Simulation summary

r²SCAN on r²SCAN+rVV10 geometries gives a surface O atom (bonded to Si, and to Al of the adsorbate; 0.3 Å below the adsorbate-free surface's top heavy atom) beside reacted Al(NEt2)3 (turned into C12H31AlN3 (with H from the slab, on O)) on α-cristobalite SiO2(101) with 4.9 single silanols per nm² (coverage 0.61 per nm²) (remark: other products may be lower) a Bader charge on O in the ground state of -1.63 e and a Bader charge of O with the core hole (hole charge included) of -0.90 e.
r²SCAN gives C_Al-C_Al in corundum (aluminum(III) oxide) (charge -2, atom: O with 3 Al at 1.74 to 1.82 Å, 2.0 Å from the defect) (remark: leaves out electrons in basins with no nucleus) a ground-state Bader charge of O of -1.64 e and an O Bader charge variation ΔQ with respect to the perfect lattice of 0.03 e.